We ran DD-PBE0 on HSE06 geometries on mercury on the gallium site (Hg_Ga) in GaN (charge +1, spin 1, about Cs symmetry, nucleus: Ga with 4 N at 1.93 to 1.95 Å, 3.91 Å from the atom with the most spin, mean of 2 alike) (remark: the isotropic part lacks core polarization) and found that its Fermi contact term for ⁶⁹Ga is -17.1 MHz and its axial hyperfine coupling constant b of ⁶⁹Ga (with A∥ = a + 2b) is 1.21 MHz.